Formula, Space group, Method, Magnetic moment per atom [μ_B/atom]
Y3Ni3Ga8, #71, PBEsol, 0.00
corundum-type In2O3, R-3c, r2SCAN+rVV10, 0.00
Mg14AlBi, #187, LDA, 0.00
Cs2CoF5, #65, HSE06, 0.00
Mn2CoSi, #119, r2SCAN, 0.25
Tl3FeO6, #148, HSE06, 0.00
YCu, #63, r2SCAN, 0.00
La3PSe2, Immm, r2SCAN, 0.00